DFT results

formula  symmetry  case  method  remark  result
Al2Pt  #225  fluorite-type structure, at 8 GPa hydrostatic pressure, shear on (001) along [110] with other stresses relaxed, stress and strain relative to the pressurized state  GGA-PBEsol  past the first instability in r2SCAN  true shear stress (at 24.5% shear strain) 5.82 GPa; true shear stress (at 28% shear strain) 5.31 GPa
AlSb  #216  shear plane (111), shear direction [11-2], remaining stresses zero  r²SCAN  -  true shear stress (at 1.4% shear strain) 0.37 GPa; true shear stress (at 3.5% shear strain) 0.89 GPa; true shear stress (at 7% shear strain) 1.67 GPa; true shear stress (at 10.5% shear strain) 2.36 GPa; true shear stress (at 14% shear strain) 2.93 GPa; true shear stress (at 17.5% shear strain) 3.42 GPa